Calculated properties

formula	symmetry	case	functional	remark	net spin magnetic moment per cell [μ_B]	largest on-site spin moment [μ_B]
MoSeTe	P6̄m2	antimony at the molybdenum position (Sb_Mo) (next to 6 Se), site fraction 1/8	PBE	doubtful	0.000	0.000
Hf2TiS6	P-3m1	neutral S vacancy (site 2 of 3), 36-atom cell	PBE+D3(BJ)	-	1.973	0.505
Mg₂AlNbO₆	R3	germanium at the aluminum position (Ge_Al), site fraction 1/4	LDA	-	1	0.183
β-zirconium nitride iodide	-	neutral vacancy on the nitrogen sublattice (V_N), cell size N_atoms = 24	HSE06	doubtful	0.500	0.053
tetragonal PTO	P4mm	indium at the lead position (In_Pb), 16.7% In doping	r²SCAN	-	0.998	0.425
zinc-blende aluminium phosphide	-	neutral vacancy on the phosphorus sublattice (V_P), cell size N_atoms = 32	PBE	-	0.999	0.037
GeSi₃O₈	Cmmm	niobium at the germanium position (Nb_Ge), site fraction 1/4	PBE	-	1	0.456
Al₃Sb₂As	P3m1	germanium at the aluminum position (Ge_Al) (next to 1 As and 3 Sb), site fraction 1/12	r2SCAN+rVV10	doubtful: the moment doesn't fit the electron count, so bands are partly filled on this k-mesh	0.655	0.086
InAl3O6	R3	Pb substituting for Al (site 3 of 3), 1 in 12	PBEsol	-	0.926	0.239
GeSi2O6	C2	Al substituting for Si, 12.5% Al	PBEsol	-	1	0.154
lithium hydroxide	P4/nmm	neutral vacancy on the lithium sublattice (V_Li), cell size N_atoms = 48	r2SCAN+D4	-	1	0.072
lithium bromide	P6₃/mmc	neutral native lithium interstitial (Liᵢ), cell size N_atoms = 48	PBEsol	doubtful	0.189	0.002